Simulation summary

According to HSE06, O vacancy in the vicinity of the a-InGa3Zn2O8/a-HfO2 interface (mixed Ga/Zn coordination (3 Ga, 1 Zn), 6.3 Å inside a-InGa3Zn2O8 from interface 2) (remark: one site in one model; shallow levels aren't counted; a nearby site is lower; a lower state of another sort isn't counted; a lower structure may be missing) has a lowest-formation-energy charge state with the Fermi level at the valence band edge of amorphous InGa3Zn2O8 of 2 e and a stable defect charge for the Fermi level at the bottom of the conduction band of amorphous InGa3Zn2O8 of 0.00 e.